Computed values

silicon-doped InP (F-43m) with a dopant concentration of 7.3×10²⁰ atoms/cm³ (3.7% of the indium replaced), periodic array of neutral dopants, at the undoped r2SCAN+rVV10 lattice by r2SCAN (remark: not checked against measurements) -> change from spin-orbit coupling in the Fermi level's depth in the band (undoped host with as many electrons in rigid bands) -0.002 eV
low quartz (O$_{2}$Si), C–O complex (C$_\text{Si}$–O$_\text{i}$), in its lowest form at each charge by HSE06 (remark: not checked against measurements) -> relaxation volume (charge 0) -9.7 Å³, slope of the formation energy with tensile biaxial strain in the (001) plane (charge 0) 53 meV/%, slope of the formation energy with tensile strain under uniaxial stress along [100] (charge 0, minimum over orientations) -13 meV/%, slope of the formation energy with tensile strain under uniaxial stress along [100] (charge 0, maximum over orientations) 63 meV/%
C$_{2}$H$_{6}$(ads) → C$_{2}$H$_{5}$(ads) + H(ads) on the Ru(0001) surface by r2SCAN+rVV10//rev-vdW-DF2 (remark: the same calculation in rev-vdW-DF2 missed its lab check) -> activation barrier from the adsorbed reactant 0.58 eV, energy of the transition state relative to the gas-phase reactant 0.21 eV
CuI on Cu(111) by rev-vdW-DF2 (remark: this method missed its lab check) -> adsorption energy (negative if bound) -2.61 eV, formation energy (against Cu(s), HI(g) and H2(g)) -0.95 eV
amorphous oxide of In and Ga in the atomic ratio 2:1, O atom (bonded to 2 In and 1 Ga at 1.82 to 2.10 Å), defect-free, quenched sample 1 by HSE06 on r2SCAN geometries (remark: such values missed their lab check; a learned potential made the glass) -> quadrupole coupling C_Q of ¹⁷O 4.33 MHz
GaN, B–Mg complex (BGa–MgGa), charge -1, C1 symmetry, local vibrational mode: the highest of 8 by r2SCAN -> share of the mode's kinetic energy (on the defect's B) 0.50, share of the mode's kinetic energy (on an N 1.59 Å from the defect's B) 0.16, share of the mode's kinetic energy (on an N 1.71 Å from the defect's B) 0.06, share of the mode's kinetic energy (on an N 1.67 Å from the defect's B) 0.06, share of the mode's kinetic energy (on an N 1.69 Å from the defect's B) 0.06, angle of the motion from the c axis (for the defect's B) 72 degrees
bare W(110), reaction [C2H5S]* + MoCl5 → Cl* + [C2H5S]MoCl4 at a full inhibitor layer of ethanethiol (bound by EtSH → C2H5S* + ½ H2; 6.1 per nm²), 1.48 nm² cell by rev-vdW-DF2//r2SCAN+rVV10 (remark: not checked against measurements) -> transition-state energy (relative to the separated reactants) 0.81 eV, reaction energy (from the separated reactants to the adsorbed products) 0.64 eV, reaction energy (from the separated reactants to the separated products) 1.26 eV
the reaction MoO2Cl* → MoOCl* + O* on Si-terminated hexagonal MoSi2(10-11) by harmonic transition-state theory on r2SCAN+rVV10//rev-vdW-DF2 (remark: the same calculation in rev-vdW-DF2 missed its lab check on barriers; only an estimate, as no saddle converged) -> log10 of the forward rate constant in s⁻¹ (200 °C) 5.7, log10 of the forward rate constant in s⁻¹ (300 °C) 6.9, log10 of the forward rate constant in s⁻¹ (400 °C) 7.7, log10 of the backward rate constant in s⁻¹ (300 °C, per site at unit coverages) 7.5
free-standing (100) slab of polar orthorhombic (Pca21) Hf$_{0.5}$Zr$_{0.5}$O$_{2}$ with 6 cation layers, polar axis c, Hf and Zr in alternate planes, 1×2 cell, bare, doped with 1 La for Hf and 1 interstitial H per 51 Å² cell, dopants in the middle layers by r2SCAN+rVV10 (remark: not checked against measurements) -> solution energy (taking up hexagonal La2O3 and H2O and giving off monoclinic HfO2) 0.587 eV per La
gas-phase reaction Al(C2H5)2(CH3O) → AlH(C2H5)2 + HCHO by transition-state theory on r2SCAN-D4//PBE0-D3(BJ) with Lindemann falloff (remark: the same calculation in ωB97M-V missed its lab check on main-group rates; the saddle lies below the separated products) -> log10 of the rate constant in s⁻¹ (300 °C, in 100 Pa of N2) -3.8
P21/c ZrO$_{2}$ with 6.25% of the cations replaced by Tb, charge-balanced by O vacancies at 1.56% site concentration, stress-free, one quasi-random Zr30Tb2O63 cell by LDA -> mean static permittivity (at fixed strain) 19.1, lowest principal static permittivity (at fixed strain) 16.1, middle principal static permittivity (at fixed strain) 19.7, highest principal static permittivity (at fixed strain) 21.5
tetragonal Ge$_{2}$LaPt$_{2}$, r2SCAN structure by LAK + Boltzmann transport with a constant mean free path (remark: the same calculation in r2SCAN missed its lab check; so anisotropic that a polycrystal's value can lie far from the mean) -> apparent carrier density from the size of the mean Hall coefficient at 295 K 8.83 ×10²² cm⁻³, Hall mobility at 295 K per nm of mean free path 0.499 cm²/(V s)